Calculated properties

With r2SCAN, we obtain for Sr24CrHf3O32 (P4/mmm) (remark: the magnetic order is undecided) a largest atomic moment of 1.74 μB, a magnetisation of 0.02 T and a lead of parallel spins over the best other order of 0.0 meV per magnetic atom.
With r2SCAN, we obtain for Ti16CoSi31 (C2) a shear modulus of 111 GPa and a Young's modulus of 266 GPa.
With r2SCAN, we obtain for Mg3Ag2(001) surface (I4/mmm) an adsorption energy of H by r2SCAN of -0.106 eV, an adsorption energy of CO by r2SCAN of -0.70 eV and an adsorption energy of H less that of CO by r2SCAN of 0.60 eV.
Calculations on Ge16O (C2) (no spin) with r2SCAN yield a volume of 22 Å³ per atom.
With DD-r2SCANH with spin-orbit coupling, we obtain for Ga2TeS2 (Cc) an excess of the least direct gap over the band gap by DD-r2SCANH of 0.06 eV.
Calculations on cubic Laves phase CaNi2 with r2SCAN, quasi-harmonic to first order yield a mean linear thermal expansion at 300 K by r2SCAN of 14.8 10⁻⁶/K, a mean linear thermal expansion from 300 to 1000 K by r2SCAN of 15.4 10⁻⁶/K, a mean Grüneisen parameter at 300 K by r2SCAN of 1.63 and a thermal pressure coefficient at 300 K by r2SCAN of 4.30 MPa/K.
Calculations on As2TeSe2 (C2/m) with HSE06 yield a calculated band gap of 1.1 eV. When As2TeSe2 (amorphous) is measured, the optical gap is 1.01 eV (optical absorption edge).
Calculations on the (11-2) surface of IrVO5 (C2/c) with r2SCAN yield a surface energy of 0.8 J/m².